| compound | symmetry | functional | result |
|---|---|---|---|
| olivine LiFeAsO₄ | Pnma, no. 62 | r²SCAN+U | elastic shear modulus 44.1 GPa; E-modulus 114 GPa; Poisson's ratio (μ) 0.29; density 4.27 g/cm3; bulk modulus under hydrostatic loading 89.3 GPa; elastic anisotropy (universal index) 0.30 |
| orthorhombic TiVPd₄ | Pmmm, no. 47 | r2SCAN meta-GGA | absolute value of the nuclear quadrupole coupling constant of vanadium 3.00 MHz; highest ν_NQR(V) 0.620 MHz |